Simulation summary

r²SCAN+rVV10 run on Y3O3ClF2 (P-3m1) finished: G = 38 GPa, Young's modulus (Y) = 96 GPa